Calculated properties

Compound; Space group; Method; Remark; ω_max(Γ) [cm⁻¹]
cubic Rh₂CuGa; Fm3̄m, No. 225; PET-MAD-S 1.6 (machine-learned potential); without LO-TO splitting; 229